Simulation summary

| Formula | System | Functional | Remark | Shortest Br–F bond length, q = +4 [Å] | Displacement of Br from the lattice site in charge state +4 [Å] | Shortest Br–F bond length, q = +2 [Å] | Displacement of Br from the lattice site in charge state +2 [Å] | Shortest Br–Ca bond length, q = 0 [Å] | Displacement of Br from the lattice site in charge state 0 [Å] |
|---|---|---|---|---|---|---|---|---|---|
| alpha-CaF₂ | substitutional Br impurity at the F site | DD-RSH-CAM | this charge state isn't settled | 1.84 | 0.01 | 1.89 | 0.22 | 2.65 | 0.01 |